Calculations on Y5PtAu4 (space group P4/mmm) with r²SCAN+SOC (remark: doubtful: it includes the strain energy of another functional's geometry) yield a formation energy per atom of -1.02 eV per atom.
With rSCAN, we obtain for SnLaCsF6 (space group P321) (remark: doubtful: it includes the strain energy of another functional's geometry) a formation energy per atom of -3.48 eV per atom.
Calculations on Al7Cu2Hf3 (space group R-3m) with MACE-MPA-0 (machine-learned potential) yield a formation energy per atom of -0.34 eV per atom.
With DFT-HSE06, we obtain for Pb2NaLiBrCl5 (space group P1) a formation energy per atom of -1.46 eV per atom.
With WC, we obtain for CdK2Cs2As2 (space group R-3m) a formation energy per atom of -0.51 eV per atom.
As measured, Ga2S3 (Cc) has a formation enthalpy of -122.8 kcal/mol (298 K). Calculations on hexagonal gallium sesquisulfide with SevenNet-0 (machine-learned potential) yield a formation energy per atom of -0.66 eV per atom.
Measurements on ZrO2 (phase not stated) find a formation enthalpy of -1097 kJ/mol (298 K). With DFT-PBEsol, we obtain for zirconium oxide (ZrO2) (space group P4/nbm) a formation energy per atom of -3.49 eV per atom.
With DFT-PBEsol, we obtain for NbNiB2 (space group Pnma) a formation energy per atom of -0.70 eV per atom.
Calculations on CoSc2SiGe (space group C2/m) with SevenNet-0 (machine-learned potential) yield a formation energy per atom of -0.88 eV per atom.
Calculations on PtCo2Ni3 (space group Pm) with r²SCAN+rVV10 (remark: doubtful: it includes the strain energy of another functional's geometry) yield a formation energy per atom of -0.02 eV per atom.
Calculations on FeBi2MnO6 (space group R-3) with DFT-r2SCAN yield a formation energy per atom of -1.55 eV per atom.
Calculations on Ir3Ba2O9 (space group I23) with BLYP (remark: doubtful: it includes the strain energy of another functional's geometry) yield a formation energy per atom of -1.63 eV per atom.